Computed values

bare Mo(110), reaction MoO2Cl2 → MoO2Cl* + Cl* at a full inhibitor layer of pyrrole (bound by pyrrole → C4H4N* + ½ H2; 4.6 per nm²), less one molecule per cell,, 1.54 nm² cell, gas at 10 Pa by transition-state theory on optB88-vdW//r2SCAN+rVV10 (remark: not checked against measurements; from a constrained structure, not a true saddle; the inhibitors move aside, over an unknown barrier; with estimated vibrations) → Arrhenius activation energy of the reaction from the adsorbed state (400 °C) 2.03 eV, log10 of the rate constant of the reaction from the adsorbed state in s⁻¹ (400 °C) -2.0, log10 of the reverse rate constant in s⁻¹ (400 °C) 12.1, log10 of the forward rate per site in s⁻¹, ignoring the reverse reaction (400 °C) -2.0
the gas-phase ligand exchange TiCl4 + SiH(CH3)3 → TiHCl3 + SiCl(CH3)3 by transition-state theory with Eckart tunneling on PBE0-D3(BJ)//ωB97X-D3(BJ) (remark: not checked against measurements) → log10 of the rate constant in cm³ molecule⁻¹ s⁻¹ (100 °C, high-pressure limit) -26.8, log10 of the rate constant in cm³ molecule⁻¹ s⁻¹ (200 °C, high-pressure limit) -24.1, log10 of the rate constant in cm³ molecule⁻¹ s⁻¹ (300 °C, high-pressure limit) -22.4, log10 of the rate constant in cm³ molecule⁻¹ s⁻¹ (400 °C, high-pressure limit) -21.1
(allyl)(cyclopentadienyl)palladium adsorbed on hydroxylated α-Al2O3(0001), with 15.3 bridging OH per nm², coverage 0.73 per nm², intact by r2SCAN+rVV10 (remark: not checked against measurements) → adsorption energy (negative if bound) -0.88 eV
CoCl2(10-14), reaction Co* + 2 Cl* + 2 Hacac(g) → Co vacancy + Co(acac)2(g) + 2 HCl(g) at a top Co atom (originally bonded to 5 Cl), 1.49 nm² cell by rev-vdW-DF2//r2SCAN+rVV10 (remark: r2SCAN+rVV10 missed its lab check on which materials etch; another spin state is close in energy; its electronic state is in doubt) → overall reaction energy per atom removed 1.77 eV
Si(100)-(2×1), with one Cl on each dimer atom, F atom (in CF2; bonded to C; one of 2 alike) of reacted CF2 (inserted into a surface Si-Si bond), coverage 0.85 per nm² by r2SCAN on r2SCAN+rVV10 geometries (remark: other products may be lower) → Bader charge of F (ground state) -0.66 e, Bader charge of F (with the core hole, counting its charge) 0.04 e, adsorbate's gain of Bader electrons with the core hole (which overstates the charge transfer) 0.37
β-Si3N4(0001) with mixed OH/NH termination (6.0 and 6.0 groups per nm², respectively), reaction O-H* + HfCp2Me2 → O-Hf(C5H5)2Me* + CH4 (HfCp2Me2 = bis(cyclopentadienyl)dimethylhafnium), 1.50 nm² cell by HSE06-D3(BJ)//r2SCAN+rVV10 (remark: r2SCAN+rVV10 missed its lab check on barriers; the slab has a lower form) → activation barrier (from the adsorbed state) 0.46 eV, transition-state energy (relative to the separated reactants) -0.32 eV
wurtzite GaN (P63mc), Cu on Ga's site, charge -1, spin 1/2, about Cs symmetry, nucleus: Ga with 4 N at 1.92 to 1.97 Å, 3.14 Å from the atom with the most spin, mean of 2 alike by HSE06 (remark: the isotropic part lacks core polarization) → isotropic ⁶⁹Ga hyperfine coupling a -21.2 MHz, axial ⁶⁹Ga hyperfine coupling b (A∥ = a + 2b) 0.64 MHz
InGaZnO4 (amorphous, low density, 5.24 g/cm³), O atom (bonded to 2 In and 1 Ga; 3.67 Å from the defect) at an O vacancy holding one H (charge +1; as H on metal; the missing O was bonded to 2 Ga and 1 Zn; nearest metals Ga at 1.7 Å, Zn at 1.8 Å, Ga at 2.8 Å, Zn at 3.4 Å and Ga at 3.7 Å) by r²SCAN (remark: not checked against measurements; a learned potential made the glass; the structure isn't a minimum in HSE06; includes a lasting rearrangement of the glass; without the cell's charged background, about 0.2 eV higher per unit of positive charge; with the core hole its sign may differ) → initial-state O 1s binding-energy shift (relative to its element's mean in the defect-free film) 0.29 eV, initial-state O 1s binding-energy shift (relative to the same atom without the defect) -0.01 eV
the reaction Al(CH3)2BrCl* → Al(CH3)BrCl* + CH3* on Al/Sc-terminated Al3Sc(111) by harmonic transition-state theory on RPBE//rev-vdW-DF2 (remark: only an estimate, as no saddle converged) → log10 of the forward rate constant in s⁻¹ (200 °C) 4.6, log10 of the forward rate constant in s⁻¹ (300 °C) 5.8, log10 of the forward rate constant in s⁻¹ (400 °C) 6.7, log10 of the backward rate constant in s⁻¹ (300 °C, per site at unit coverages) 5.2
amorphous In-Ga-Zn oxide (In:Ga:Zn = 4:1:1), O atom (bonded to 3 In and 1 Ga; to 2 In and 1 Ga without the defect; 3.67 Å from the defect) at interstitial H (charge -1; as H on metal; nearest metals Zn at 1.7 Å, Ga at 1.7 Å, Zn at 2.3 Å, Zn at 2.7 Å and Ga at 3.1 Å) by r²SCAN (remark: not checked against measurements; a learned potential made the glass; usually not the lowest form at this charge; without the cell's charged background, about 0.2 eV higher per unit of positive charge; with the core hole its sign may differ) → initial-state O 1s binding-energy shift (relative to its element's mean in the defect-free film) -0.11 eV, initial-state O 1s binding-energy shift (relative to the same atom without the defect) -0.26 eV
Al (Fm-3m, No. 225), cleavage fracture on a (111) plane decorated with Ag_Al substitutional defects, 3.63 Ag per nm² or 1 per 4 primitive cells of the plane, neutral cell, cut between atomic planes 2.30 Å apart by PBEsol on rescaled r2SCAN geometries (remark: the same calculation in r2SCAN missed its lab check) → change in the relaxed work of separation per Ag atom (its segregation energy from the crystal to the new surface, negative if it embrittles) -0.20 eV, relative change in the relaxed work of separation (from the pure crystal's) -5.8 %
t-HfO2 (110) slab in vacuum (P42/nmc, 6 cation layers), indexed on a 3.6 × 3.6 × 5.2 Å cell, with 1 × (O replaced by 2 F) on each face per 26 Å² cell by one-shot HSE06 on r2SCAN+rVV10 orbitals and geometries (remark: not checked against measurements; it may have no barrier to the lower form; only metastable; the k-mesh can miss a band edge) → electron affinity (from the bulk band edge, face with the higher vacuum level) 3.07 eV, electron affinity (from the bulk band edge, face with the lower vacuum level) 2.94 eV